First-principles data

Compound & Symmetry & Case & Functional & Remark & Result \\
\hline
ordered Hf$_{0.5}$Zr$_{0.5}$O$_2$ & P$\bar{1}$ & N at the O position, an ordered alloy, on the 2i site with 1 Hf + 2 Zr + 1 O neighbours at a mean 2.20 Å, with the pure elements as reservoirs & HSE06 & an unsure finite-size correction; not checked against measurements & E$_{form}$ at the VBM (q = +5) -1.86 eV \\
tetragonal perovskite barium titanate & - & In at the Ti position, in the growth that favours it most, with chemical potentials relative to the elements of -2.98 eV for In and -8.88 eV for Ti & r2SCAN with HSE06 band edges & the perfect host is probably unstable at 0 K; not checked against measurements & E$_{form}$ at the VBM (q = -1) 1.33 eV; defect formation enthalpy with the Fermi energy at midgap -0.32 eV \\
zircon-type ZrSiO$_4$ & - & W interstitial defect, in the growth that favours it most, with chemical potentials relative to the elements of 0 eV for W & r2SCAN with HSE06 band edges & a lower state may be missing; not checked against measurements & E$_{form}$ at the VBM (q = -4) 31.17 eV; defect formation enthalpy with the Fermi energy at midgap 6.09 eV \\
rhombohedral aluminum fluoride & - & Co interstitial defect, in the growth that favours it most, with chemical potentials relative to the elements of 0 eV for Co & r2SCAN with HSE06 band edges & a lower state may be missing; the defect may not keep this charge in a larger cell; an unsure finite-size correction; not checked against measurements & E$_{form}$ at the VBM (q = +4) -7.17 eV \\
wurtzite indium nitride & - & H interstitial defect, in the growth that favours it most, with chemical potentials relative to the elements of -0.71 eV for H & r2SCAN with HSE06 band edges & an unsure finite-size correction; not checked against measurements & E$_{form}$ at the VBM (q = +1) -0.16 eV; defect formation enthalpy with the Fermi energy at midgap 0.18 eV \\
wurtzite CdSe & P63mc & Mo on Cd's site, in the growth that favours it most, with chemical potentials relative to the elements of 0 eV for Mo and -0.32 eV for Cd & r2SCAN+rVV10 with HSE06 band edges & an unsure finite-size correction; not checked against measurements & E$_{form}$ at the VBM (q = +4) 1.20 eV; E$_{form}$ at the VBM (q = +3) 0.66 eV \\
ZrO2 & Pca21 & interstitial Au, in the growth that favours it most, with chemical potentials relative to the elements of 0 eV for Au & r2SCAN with HSE06 band edges & a lower state may be missing; not checked against measurements & E$_{form}$ at the VBM (q = +3) 0.52 eV; E$_{form}$ at the VBM (q = +2) 2.26 eV; E$_{form}$ at the VBM (q = +1) 3.99 eV; E$_{form}$ at the VBM (q = 0) 7.51 eV; defect formation enthalpy with the Fermi energy at midgap 6.74 eV \\
corundum-type gallium oxide & - & Ge at the Ga position, in the growth that favours it most, with chemical potentials relative to the elements of 0 eV for Ge and -0.97 eV for Ga & r2SCAN with HSE06 band edges & not checked against measurements & E$_{form}$ at the VBM (q = +1) -3.05 eV; defect formation enthalpy with the Fermi energy at midgap -0.73 eV \\
polar orthorhombic hafnium oxide & Pca2$_1$ & As interstitial defect, with the pure elements as reservoirs & HSE06 & a lower state may be missing; an unsure finite-size correction; not checked against measurements & E$_{form}$ at the VBM (q = +5) -6.09 eV \\
ZnInGaO$_4$ (indium gallium zinc oxide) & R3m & Ag at the In position, in the growth that favours it most, with chemical potentials relative to the elements of 0 eV for Ag and -2.98 eV for In & r2SCAN with HSE06 band edges & not checked against measurements & E$_{form}$ at the VBM (q = +2) 0.46 eV; E$_{form}$ at the VBM (q = +1) 1.05 eV; E$_{form}$ at the VBM (q = 0) 2.12 eV; E$_{form}$ at the VBM (q = -1) 4.23 eV; E$_{form}$ at the VBM (q = -2) 7.16 eV; defect formation enthalpy with the Fermi energy at midgap 2.12 eV \\
cubic boron nitride & - & As at the N position, in the growth that favours it most, with chemical potentials relative to the elements of 0 eV for As and -2.39 eV for N & r2SCAN with HSE06 band edges & not converged with the cell's size; the defect may not keep this charge in a larger cell; an unsure finite-size correction; not checked against measurements & E$_{form}$ at the VBM (q = +3) 6.70 eV \\
ordered Ga$_{0.125}$Al$_{0.875}$N & Cm & Y at the Ga position, an ordered alloy, in the growth that favours it most, with chemical potentials relative to the elements of -2.89 eV for Y and -0.27 eV for Ga & r2SCAN with HSE06 band edges & not checked against measurements & E$_{form}$ at the VBM (q = 0) 2.26 eV; E$_{form}$ at the VBM (q = -1) 8.01 eV; defect formation enthalpy with the Fermi energy at midgap 2.26 eV \\